Computed values

compound  space group  system  method  electronic density of states near the Fermi level (within about 0.2 eV) [states/eV per atom]  spin polarization ratio near the Fermi energy [%]  highest spin moment of any atom [μB]
Fe4Co3  R-3m, No. 166  (10-11) surface plane, 10.1 Å film  r2SCAN+rVV10  0.420  -30.69  3.211